Simulation summary

cluster of 5 Nb atoms on Cu(100), lowest flat-lying form by r2SCAN+rVV10 -> smallest Nb-Nb separation within the cluster 2.29 Å, shortest distance to a surface Cu atom 2.45 Å, cluster net charge from Bader analysis 1.70 e, net spin magnetization of the cluster by Hirshfeld partitioning 0.0 Bohr magnetons, adhesion energy relative to the free cluster frozen in its supported geometry (positive = bound) 12.43 eV
adsorbed niobium cluster of 5 atoms on graphene, lowest flat-lying form by r2SCAN+rVV10 (remark: the program warned about an electronic state) -> smallest Nb-Nb separation within the cluster 2.37 Å, shortest distance to a surface C atom 2.20 Å, cluster net charge from Bader analysis 2.21 e, net spin magnetization of the cluster by Hirshfeld partitioning 2.7 Bohr magnetons, adhesion energy relative to the free cluster frozen in its supported geometry (positive = bound) 4.20 eV